Simulation summary

orthorhombic AlOCl (Pmmn) by HSE06 => calculated smallest direct band-gap energy E_g,dir 7.61 eV
Ca2MgO2Cl2 (I4/mmm) by r2SCAN+rVV10 => calculated smallest direct band-gap energy E_g,dir 4.88 eV
orthorhombic NaOH by HSE06 => calculated smallest direct band-gap energy E_g,dir 4.81 eV
orthorhombic Zn₃AsI₃ (Amm2) by HSE06 => calculated smallest direct band-gap energy E_g,dir 2.33 eV